Computed values

Co2NiGe7 [I4/mmm], isolated As solute atom
functional: r2SCAN meta-GGA
solution energy of As: 0.06 eV
dissolution energy of arsenic at saturation: 0.37 eV
As impurity relaxation volume Ω_rel: 1.8 Å3
enthalpy of solution at saturation relative to that from the pure element: 0.31 eV